DFT results

Formula	Space group	Functional	Mean distance from the Hf site to its first shell of neighbours [Å]
hafnium oxide	C2/m, no. 12	r²SCAN	2.078